According to BEEF-vdW, a neutral niobium self-interstitial in Nb6Ta2AsP7 (No. 6) (32-atom supercell, elemental reference states) has an E_form of 5.62 eV.
At the TM level, a neutral missing nitrogen atom in V3NbTa2N6 (No. 174) (36-atom supercell, elemental reference states) (remark: doubtful: it includes the strain energy of another functional's geometry) shows an E_form of 3.37 eV.
According to r2SCAN, neutral calcium on the cobalt site in double perovskite CoCa2TeO6 (40-atom supercell, elemental reference states) (remark: doubtful: the cell isn't fully relaxed) has an E_form of -4.19 eV.
At the r²SCAN+D3(BJ) level, a neutral S-on-Mo antisite (next to 3 S and 3 Se) in WMo2S3Se3 (P3m1) (36-atom cell, from the pure elements) shows an E_form of 6.13 eV.
According to PET-MAD-S 1.6 (machine-learned potential), a neutral Ga vacancy in GaAlBi2 (R3m) (28-atom cell, from the pure elements) has an E_form of 1.51 eV.
According to HSE06+D3(BJ), a neutral Nb-on-W antisite in NbWS3Te (Pm) (36-atom cell, from the pure elements) (remark: doubtful: it includes the strain energy of another functional's geometry) has an E_form of -1.14 eV.
According to PET-OMat-S (machine-learned potential), a neutral missing cadmium atom in Zn2Cd2SSe3 (No. 38) (32-atom supercell, elemental reference states) has an E_form of 3.06 eV.
According to r²SCAN+SOC, a neutral Cu vacancy (next to 3 Al, 6 Cu and 3 Pt) in PtCu3Al (R3m) (35-atom cell, from the pure elements) (remark: doubtful: it includes the strain energy of another functional's geometry) has an E_form of 0.97 eV.